First-principles data

| Crystal | Symmetry | System | Theory | Remark | Result |
|---|---|---|---|---|---|
| SrPbHf2O6 | Pmm2 | +3% equibiaxial strain in (001), other strain components zero | GGA-PBE | doubtful | strain-induced change in total energy 25.59 meV per atom |
| selenium | P3121 | under biaxial strain of +2% in the (0001) plane | PET-MAD-S 1.6+D3(BJ) (machine-learned potential) | doubtful: it relaxed to a cell whose proportions differ from the given one's by over 8% | strain-induced change in total energy 1.069 meV per atom; mean biaxial stress (tension positive) 0.286 GPa |
| Hf2ZrCN2 | P-3m1 | uniaxially strained by +1% along [0001] | PET-OMat-S (machine-learned potential) | - | strain-induced change in total energy 1.212 meV per atom; uniaxial stress σ (positive in tension) 3.192 GPa |
| AlB3N4 | P3m1 | under biaxial strain of +1% in the (11-20) plane | PET-MAD-S 1.6 (machine-learned potential) | - | strain-induced change in total energy 3.499 meV per atom; mean biaxial stress (tension positive) 7.800 GPa |